## silicon calcium boron oxynitride glass (Ca/(Si+Ca+B) = 0.18, B/(Si+Ca+B) = 0.16, N/(N+O) = 0.61)
r²SCAN+rVV10 results
remark: a learned potential made the glass
mean bond length: 1.869 Å
formation energy: -1.81 eV/atom

## amorphous Si57Ca17Al14B12 oxide
r²SCAN+rVV10 results
remark: a learned potential made the glass
mean bond length: 1.811 Å
formation energy: -3.03 eV/atom

## Al0.28Si0.27K0.25B0.2O1.39 glass
r²SCAN+rVV10 results
remark: a learned potential made the glass
mean bond length: 2.129 Å
formation energy: -2.87 eV/atom

## amorphous Si54Ca20Zr16B10 oxynitride with 28% N
r²SCAN+rVV10 results
remark: a learned potential made the glass
mean bond length: 1.953 Å
formation energy: -2.56 eV/atom

## amorphous Si54B27Mg19 oxide
r²SCAN+rVV10 results
remark: a learned potential made the glass
mean bond length: 1.659 Å
formation energy: -2.84 eV/atom

## silicon calcium boron oxynitride glass (Ca/(Si+Ca+B) = 0.26, B/(Si+Ca+B) = 0.06, N/(N+O) = 0.45)
r²SCAN+rVV10 results
remark: a learned potential made the glass
mean bond length: 1.942 Å
formation energy: -2.18 eV/atom